Computed values

* diamond cubic Si (space group Fd3̄m, #227), Niᵢ-N(Si) associate, defect charge +1, Cs point symmetry: HSE06 at r2SCAN's lattice (remark: the structure may be metastable in r2SCAN; further local modes may be missing) average distance between the defect N and its 3 neighbouring Si atoms in a supercell of 64 lattice sites sampled at a single k-point 1.920 angstrom
* 4H-SiC (space group P63mc), Cl on C's site next to N on C's site, 4H polytype, charge +2, C1 symmetry: DFT-r2SCAN average distance between the defect N atom and 3 neighboring Si atoms 1.770 angstrom, total spin moment m_spin 0 Bohr magnetons